{"compound": "Ta2NbWO8", "space_group": "Pmmm", "method": "LDA", "remark": "doubtful: the cell and its end members may not have kept one structure", "energy of mixing ΔE_mix (reference states: TaNbO₄ and TaWO₄, both in space group Pmmm) [meV atom⁻¹]": 5.897}